* cubic Ni4InGe3 (space group Im-3m, no. 229), on the lattice of Ni4AlGe3: r²SCAN (remark: without LO-TO splitting) ω_max(Γ) 289 cm-1